crystal	space group	case	method	remark	result
NbNi2Al	P4/mmm	-	HSE	-	electronic DOS in a window of about ±0.4 eV centered on the Fermi energy 0.477 states/eV per atom
AlNiYb	P31m, no. 157	Sc substituting for Yb, 1 in 9	r²SCAN	-	electronic DOS in a window of about ±0.4 eV centered on the Fermi energy 2.957 states/eV per atom
Rh4MgCa2As3	P-4m2, no. 115	Bi substituting for As (4-fold site), 1 in 12	rev-vdW-DF2	-	electronic DOS in a window of about ±0.4 eV centered on the Fermi energy 0.470 states/eV per atom
La3Al2	P4/mbm	Ca substituting for La (6-fold site), 1 in 18	r2SCAN+SOC	-	electronic DOS in a window of about ±0.4 eV centered on the Fermi energy 1.102 states/eV per atom
SnVS3Se	Ima2, no. 46	Cl substituting for Se, 25% Cl	GGA-PBEsol	-	electronic DOS in a window of about ±0.4 eV centered on the Fermi energy 0.486 states/eV per atom; spin polarization P close to the Fermi level 23.68 %; net spin magnetisation per cell 2.501 Bohr magnetons; highest spin moment of any atom 0.864 Bohr magnetons
Au2Ag7	P-62m	Pt substituting for Ag (11-fold site), 1 in 21	GGA-PBEsol	-	electronic DOS in a window of about ±0.4 eV centered on the Fermi energy 0.294 states/eV per atom
Al3CuAg	I4mm, no. 107	-	r²SCAN	doubtful	electronic DOS in a window of about ±0.4 eV centered on the Fermi energy 0.323 states/eV per atom
Mo3NbS7Se	Pm, no. 6	-	TM	doubtful	electronic DOS in a window of about ±0.4 eV centered on the Fermi energy 0.271 states/eV per atom